Calculated properties

When a loss peak (mostly the O-H stretch of weakly hydrogen-bonded OH bonded to Si; the higher in wavenumber of 2 such) in the infrared difference spectrum (after less before, reacting groups only, field normal to the surface, 20 cm-1 line width) of the step O-H* + Mo(NMe2)4 → O-Mo(NMe2)3* + HNMe2 on α-cristobalite SiO2(101) with 4.9 single silanols per nm² (1.6 nm² cell) is calculated with r2SCAN+rVV10 (remark: not checked against measurements; the product may have lower forms), the IR int. loss (normalized per cell, height-matched single line) is 7.8 km/mol.